Calculated properties

r2SCAN+D3(BJ)-ATM predicts that titanium boride (Ti<sub>2</sub>B<sub>3</sub>) in C2/c, #15 has a density of states within about 0.4 eV of the Fermi energy of 0.315 states/eV per atom.